Calculations on In4P6N12S [Cm] with r2SCAN yield a maximum longitudinal piezoelectric stress coefficient of 1.67 C/m², a piezoelectric coefficient d_33 maximized over crystal orientation of 14.7 pC/N, a largest shear piezoelectric strain coefficient of 13.5 pC/N, an absolute value of the hydrostatic piezoelectric charge coefficient of 17.1 pC/N, a longitudinal g_max of 96.7 mV m/N and a square of the maximum thickness-mode electromechanical coupling factor of 16.6 %.